At the GW (G₀W₀@HSE06) level, Zn₃CdO₂S₂ (space group C2) ((001) plane strained biaxially by +3%, remaining dimensions unchanged) shows a theoretical band gap E_g of 2.36 eV.